First-principles data

| compound | space group | system | theory | near-Fermi-level density of states (DOS, window half-width ≈ 0.2 eV) [states/eV per atom] | mean Fermi velocity ⟨vF⟩ [10⁵ m/s] |
|---|---|---|---|---|---|
| Ni₃Ba | R3̄m, rhombohedral | ε_biax = +3% in the (0001) plane | TM | 1.006 | 2.634 |